Computed values

According to GGA-PBEsol, Sr3As2 (P-3m1) has a Debye temperature ΘD from the average sound velocity of 209.9 K.
According to r2SCAN meta-GGA, SrMg5Sb4 (P-3m1) has a Debye temperature ΘD from the average sound velocity of 245.5 K.
At the PET-OMAD-S (machine-learned potential) level, Al2Ga2N3P (Pmm2) shows a Debye temperature ΘD from the average sound velocity of 579.8 K.
According to GGA-PBEsol, GaIn4N5 (Imm2) has a Debye temperature ΘD from the average sound velocity of 403.9 K.
At the GGA-PBEsol level, In2PSb (Cm) shows a Debye temperature ΘD from the average sound velocity of 233.4 K.
According to HSE06 hybrid DFT, Cs4BeSb2 (R-3m) has a Debye temperature ΘD from the average sound velocity of 100.6 K.
According to GGA-PBEsol, BaLaTe2 (P4/mmm) has a Debye temperature ΘD from the average sound velocity of 195.4 K.
At the GGA-PBEsol level, AsRuSe (P21/c) shows a Debye temperature ΘD from the average sound velocity of 444.8 K.
At the PET-OMat-S (machine-learned potential) level, Al2CoLaPt2 (Cccm) shows a Debye temperature ΘD from the average sound velocity of 336.1 K.
At the GGA-PBEsol level, TaAgNi2 (I4/mmm) shows a Debye temperature ΘD from the average sound velocity of 282.3 K.
According to r2SCAN meta-GGA, Si3SnO6 (R-3m) has a Debye temperature ΘD from the average sound velocity of 643.2 K.
According to r2SCAN meta-GGA, Sc2InN3 (P2/m) has a Debye temperature ΘD from the average sound velocity of 701.2 K.
At the GGA-PBEsol level, Ca3Lu4O9 (R32) shows a Debye temperature ΘD from the average sound velocity of 389.3 K.
At the HSE06 hybrid DFT level, CdMgPt2 (I4/mmm) shows a Debye temperature ΘD from the average sound velocity of 279.5 K.
According to GGA-PBEsol, As2Ga3InSb2 (P3m1) has a Debye temperature ΘD from the average sound velocity of 260.1 K.
At the GGA-PBEsol level, GeMgSe2 (P-3m1) shows a Debye temperature ΘD from the average sound velocity of 325.4 K.
According to GGA-PBEsol, AlB2-type MgB2 (P6/mmm) has a Debye temperature ΘD from the average sound velocity of 1052 K. When MgB2 (P6/mmm) is measured, the Debye temperature is 900 K (calorimetric, specific heat).
According to GGA-PBEsol, N6Ta5Ti (Imm2) has a Debye temperature ΘD from the average sound velocity of 569.6 K.
At the r2SCAN meta-GGA level, TaWNb4 (Cmmm) shows a Debye temperature ΘD from the average sound velocity of 237.4 K.
At the GGA-PBEsol level, H6Li2MgZn (R3) shows a Debye temperature ΘD from the average sound velocity of 608.1 K.
At the HSE06 hybrid DFT level, Ir2RhV (P4/mmm) shows a Debye temperature ΘD from the average sound velocity of 520.2 K.
According to LC-ωPBE, As2Ga4PSb (I-4) has a Debye temperature ΘD from the average sound velocity of 377.6 K.
At the GGA-PBEsol level, AsCaMgSbSr (Cmc21) shows a Debye temperature ΘD from the average sound velocity of 266.2 K.
According to GGA-PBEsol, CdMnSe2 (Pmm2) (remark: not the ground state) has a Debye temperature ΘD from the average sound velocity of 185.4 K.